Calculated properties

Within RPBE, Mg impurity at the fcc Ir Σ9 (221)[1-10] symmetric tilt GB (areal solute density 1.13 atoms/nm²) (remark: the same calculation in r2SCAN missed its lab check) is found to have an energy change on moving the solute from its most stable bulk Ir site to the most stable segregation site (negative if bound) of -0.21 eV.
Within r2SCAN meta-GGA, Mo incorporated on the Si sublattice in 4H-silicon carbide (4H, Si(k) site, charge state +1, 1 unpaired electron) (remark: rough, as its electronic state depends on the k-points) is found to have a Mo–C distance to the 3 nearest C neighbors of 1.99 Å, a longitudinal force constant ΦL(Mo–C) for the 3 C atoms nearest to Mo of 14.1 eV/Å², a Mo–C distance (4th nearest C atom) of 2.01 Å and a spring constant along the line from molybdenum to the 4th closest carbon atom of 12.6 eV/Å².
Within rev-vdW-DF2, CH3CH(CH3)NC(CH2)NCH(CH3)CH3 on Al/Cu-terminated η2-CuAl(001) (axis setting b < c < a) is found to have a net QTAIM charge on the adsorbate of -1.60 e, a work-function difference between the surface with and without the adsorbate, one adsorbate per 1.48 nm² of -0.55 eV and a highest harmonic vibrational frequency of the adsorbate of 3112 cm⁻¹.
Within HSE06 + one-dimensional multiphonon theory, Zr on Ga's site next to a vacancy of Ga in beta-Ga2O3 (space group C2/m) (on the Ga site with 4 O neighbours at a mean 1.84 Å and the Ga site with 4 O neighbours at a mean 1.84 Å, net spin 2 μB at charge 0 and 1 μB at charge -1) (remark: it has rearranged away from the named sites; one charge is never the lowest (negative U); the carrier changes its orbital on the way; the host also self-traps holes; from an extrapolated curve; other routes probably dominate; such values missed their lab check badly, and real capture can be far faster) is found to have a direct nonradiative multiphonon hole capture cross section at T = 300 K, initial charge state -1 of 4e-15 cm², a direct nonradiative multiphonon hole capture cross section at T = 150 K, initial charge state -1 of 4e-15 cm², a direct nonradiative multiphonon hole capture cross section at T = 450 K, initial charge state -1 of 4.6e-15 cm², a direct multiphonon hole capture coefficient at 300 K for the defect in charge state -1 of 2.4e-08 cm³/s and an Ea of the hole-capture cross-section σp(T) around 300 K (initial charge state q = -1) of 0.01 eV.
Within r2SCAN meta-GGA, an O atom (bonded to 1 In, 2 Ga and 1 Zn at 1.89 to 2.20 Å) in amorphous oxide with a metal composition of In:Ga:Zn = 1:4:1 (sample 3, generated by quenching, no defect introduced) (remark: such values missed their lab check; a learned potential made the glass) is found to have an oxygen-17 quadrupolar coupling C_Q of 2.19 MHz and a quadrupole asymmetry parameter η of 0.47.
Within GGA-PBEsol, Al migration by the interstitial mechanism in BN (space group F-43m) (path: the lowest for long-range travel, charge +3) (remark: not checked against measurements) is found to have a lowest eigenvalue of the saddle-point elastic dipole tensor relative to the orientation-averaged ground state (positive for lattice expansion) of -19.6 eV, a second-largest eigenvalue of the migration dipole tensor P_sad − ⟨Pgs⟩, ground state averaged over its orientations, positive sign for dilation of 14.9 eV and a highest principal value of the activation elastic dipole tensor (saddle point minus orientation-averaged ground state, positive for expansion) of 14.9 eV.
An In atom (bonded to 4 O; to 5 O without the defect; 3.81 Å from the defect) at interstitial H (charge +1; as a hydroxyl; nearest metals Zn at 2.5 Å, In at 2.7 Å, Zn at 3.0 Å, Zn at 3.1 Å and Ga at 3.4 Å) in a-InGaZnO4 (low density, 5.24 g/cc) was studied in r2SCAN meta-GGA (remark: not checked against measurements; a learned potential made the glass; includes a lasting rearrangement of the glass; without the cell's charged background, about 0.2 eV higher per unit of positive charge; with the core hole its sign may differ), where its initial-state contribution to the In 1s binding energy shift from the average over In atoms in the defect-free film equals -0.01 eV and its initial-state chemical shift of the In 1s XPS binding energy from the same atom's defect-free value equals 0.47 eV.
Within PBEsol on r2SCAN geometries, a struck O lattice atom in hafnium oxide (baddeleyite-type P2_1/c (a < b < c, β = 99°), 4-fold coordinated by Hf, 192 atoms, T = 0 K, PKA direction ~3° from a bond line, directed away from the bonded atom, 43° from the direction toward a bonded neighbour, 129° from c, passing 0.9 Å from the O atom 3.7 Å ahead, one run at E_PKA = 35.7 eV) (remark: not checked against measurements) is found to have an E_stored (relaxed defect configuration) of 5.21 eV.
Nb incorporated on the Cu sublattice in copper dialuminide (space group #140) was studied in r2SCAN meta-GGA, where its local magnetic moment on Nb equals 0 μ_B, its V_rel equals 14.4 Å³, its shortest niobium-copper distance equals 2.57 Å and its shortest niobium-aluminum distance equals 2.61 Å.
Within HSE06 hybrid DFT, Al on Si's site next to Sn on Si's site in alpha-quartz SiO2 (space group P3221) (net spin 1 μB at charge 0 and 0 μB at charge -1) (remark: the pair isn't bound at some charges) is found to have a mass-weighted atomic displacement between the relaxed 0 and -1 charge states of 2.66 amu^½ Å and a maximum atomic displacement between charge states 0 and -1 of 0.19 Å.
Within HSE06 on r2SCAN geometries, Ge-doped AlAs (F-43m, 6.25% of As sites substituted, 1.4×10²¹ cm⁻³) (periodically repeated neutral dopants, lattice constants fixed at the undoped r2SCAN values, no SOC) (remark: not checked against measurements) is found to have a root-mean-square matrix element for hole scattering by dopants, multiplied by the cell volume, at wavevector transfer 0.78 Å⁻¹ and 0.18 eV from the band edge of 140 eV Å³.
Within DD-RSH-CAM, Ir on Mo's site in 3R-MoS2 (space group R3m) is found to have a shortest Ir–S bond length, q = +1 of 2.32 Å, a displacement of Ir from the lattice site in charge state +1 of 0.28 Å, a shortest Ir–S bond length, q = 0 of 2.33 Å, a displacement of Ir from the lattice site in charge state 0 of 0.29 Å, a shortest Ir–S bond length, q = -1 of 2.27 Å and a displacement of Ir from the lattice site in charge state -1 of 0.60 Å.
Within HISS, interstitial-type H defect near the boundary of non-crystalline HfO2 on non-crystalline Al2O3 (distance to interface 1 = 2.7 Å, in a-HfO2, CN(O) = 1 at q = +1, CN(Hf) = 2 at q = -1) (remark: one site in one model; a metastable level in HSE06; includes a wider rearrangement of the stack; the H stays a proton, with its electrons on the stack's own atoms; its depth differs with its charge; the same calculation in HSE06 missed its lab check) is found to have a (+1/0) charge transition level above the a-HfO2 VBM of 5.69 eV.
Hf–N bond breaking by acid (H3O⁺) hydrolysis at an oxidized hafnium nitride surface in water (cluster model: HfF3-NH2) (hydrolysis in 1 M etchant with 3 extra explicit solvent waters) was studied in DLPNO-CCSD(T)/CBS//B3LYP-D4 plus ωB97M-V/SMD solvation (remark: this method missed its lab check; includes the metal's uptake of water; the metal may hold too few waters), where its Gibbs free energy of the reactant complex relative to the separated reactants at 25 °C equals -167.9 kJ/mol, its ΔG(TS) relative to separated reactants (Hf–N bond breaking, H transfer, 25 °C) equals -120.0 kJ/mol and its relative Gibbs energy of the post-reaction complex (25 °C, separated reactants as zero) equals -184.3 kJ/mol.
Within RPBE, Ti_1 on Rh(111) (remark: the same calculation in r2SCAN+rVV10 missed its lab check on metal adatoms) is found to have an adatom adsorption energy E_ads (gas-phase atom as zero, negative if bound) of -5.911 eV.
Within HSE06 ΔSCF on r2SCAN+rVV10 geometries, an N atom (in C11H24N3Zr; bonded to H, 2 C and Zr) of reacted ZrCp(NMe2)3 (turned into C11H24N3Zr (with H from the slab, on O)) on hydroxylated anatase TiO2(001), with 4.7 terminal OH per nm² (coverage 0.78 per nm²) (remark: not checked against measurements; the real surface's full reconstruction is left out; other products may be lower) is found to have a nitrogen 1s core-level binding-energy shift relative to gas-phase CpZr(NMe2)3 N bonded to 2 C and Zr, averaged over 3 atoms of 2.36 eV.